First-principles data

rhombohedral Sn3GeSi4C8 in R3m | GGA-PBEsol | electron effective mass 0.32 m_0
rhombohedral Li2BiAsO6 in R3 | AM05 | electron effective mass 0.48 m_0
alpha-platinic oxide in P-3m1, 2D form, 4-layer-thick film | rev-vdW-DF2 | electron effective mass 0.92 m_0
orthorhombic boron nitride in Fmm2 | r2SCAN+rVV10 | electron effective mass 0.46 m_0